DFT results

According to PBEsol, GeO3Zn ilmenite(11-20) surface (10.0 Å thick) (remark: doubtful: the cells may differ in a second way, such as a distortion that only some of them made, so their differences needn't come from the stated change) has a γ_surf of 1.27 J/m².
According to PBE+D3(BJ), SbBr3 (C2/m) has an E_form of -0.83 eV per atom. When SbBr3 (orthorhombic) is measured, the formation enthalpy is -259.4 kJ/mol (298 K).
According to PBE+D3(BJ), neutral V_Sb in trigonal AsIn3PSb (P3m1) (24-atom simulation cell, with respect to the elemental phases) (remark: doubtful: it includes the strain energy of another functional's geometry) has an E_f of 1.48 eV.
According to PBE, tetragonal ordered Hf0.5Ti0.5N(100) surface (P4/nmm) (9.4 Å thick) has a workfunction of 3.47 eV.
According to PBE, moncheite (PtTe2) (remark: doubtful) has an electronic DOS in a window of about ±0.4 eV centered on the Fermi energy of 0.380 states/eV per atom.
According to HSEsol, 4H-Ge(0001) surface (P63/mmc) (13.4 Å film with H-terminated surfaces) has an E_vac − E_CBM of 4.02 eV.
According to PBEsol, orthorhombic AuIn4 (Ccce) has a volume of 24.1 Å³/atom.
According to r2SCAN, S substituting for N (next to 1 Nb and 5 Ti) in ZrTi3NbN5 (I4mm) (20% S) has an a-axis length of 3.101 Å, a c of 24.57 Å, an average distance from the dopant site to its 6 nearest neighbors of 2.573 Å and a relative change in mean atomic volume of 13.74 %.
According to LDA, a two-dimensional crystal of rhombohedral BiSbTe3 (R3m) (3 monolayers) (remark: doubtful) has an E_vac − E_VBM of 4.95 eV.
According to PBEsol, bcc Fe(001) surface (14.2 Å thick) (remark: doubtful: it includes the strain energy of another functional's geometry) has a γ_surf of 3.07 J/m². In the lab, Fe (Im-3m) shows a mean surface energy of 1.95 J/m².
At the revTPSS level, the (100) surface of Al2AsSb (P-4m2) (6.4 Å film) (remark: doubtful) shows a workfunction of 4.97 eV.
According to PBEsol, hexagonal TeZn(11-20) surface (P6422) (7.8 Å thick) has an average nearest-neighbor distance of 2.593 Å, a separation of the film's two opposite outermost atomic planes of 6.773 Å and a minimum atomic pair distance r_min of 2.528 Å.